Simulation summary

* InGaAl₂N₃P [Ima2, #46]: DFT (r2SCAN) mass density 4.622 g/cm³, average distance from each atom to its closest neighbor 2.016 angstrom, a-axis length 6.899 angstrom, length of lattice vector b 6.727 angstrom, c lattice constant 9.645 angstrom
* Sc₆FeAg₂ [Amm2, #38], biaxially strained by +1.6% in the (010) plane: DFT-PBEsol average DOS within approximately ±0.2 eV of the Fermi level 1.683 states/eV per atom, energy relative to the unstrained structure 2.154 meV/atom, average in-plane stress (tensile positive) 0.584 GPa
* α-TiCr₂, under 8 GPa pressure: DFT (r2SCAN) average DOS within approximately ±0.2 eV of the Fermi level 0.488 states/eV per atom
* VO2 [Fm-3m]: BEEF-vdW enthalpy of formation -2.0 eV atom⁻¹ [experimental value: V2O4 (alpha, P21/c): formation enthalpy -1427.2 kJ/mol (298 K)]
* Ta3Pd [Cmcm]: GAM average DOS within approximately ±0.2 eV of the Fermi level 0.902 states/eV per atom
* ZrNAt [Pmmn, #59]: vdW-DF2 arithmetic mean of the Voigt and Reuss shear moduli 20.40 GPa, VRH Young's modulus 50.80 GPa, Hill-averaged Poisson ratio 0.245
* ordered Mg₂Sn₀.₅Si₀.₅O₄ [P3m1, #156], uniaxial strain ∥ [11̄00]: -1%: PET-OMAD-S (machine-learned potential) mean atomic volume 11 A^3/atom
* C₆H₆S₆ [P2₁/c, #14], under 4.5 GPa pressure: HISS (remark: doubtful) hole eff. mass (directional harmonic avg.) 1.954 m_0
* CuAgCdPbSe₂Te₂ [P1, #1]: DFT (r2SCAN) mean atomic volume 30 A^3/atom
* ScInS₂ [R3m, #160]: DFT-PBEsol mean atomic volume 22 A^3/atom
* Mg₂MnCl₆ [C2/m, #12], antiferromagnetic order between adjacent (001) planes: DFT (LDA) magnetic moment 0.0 Bohr magnetons per atom
* Pt6In [R-3]: DFT-PBEsol enthalpy of formation 0.0 eV atom⁻¹
* PdPt₃Ga₈ [Pm3̄m, #221]: DFT (r2SCAN) enthalpy of formation -0.6 eV atom⁻¹
* MnFe₅Cd₄ [P4/mmm, #123]: DFT-PBEsol (remark: doubtful) magnetic moment 1.2 Bohr magnetons per atom
* Ta₂CrCu [P4/mmm, #123]: HISS B_0 215 GPa
* Na₂ThAs₂ [P3̄m1, #164], lattice fixed to that of Na₂ThP₂: MACE-MPA-0 (machine-learned potential) B_0 64 GPa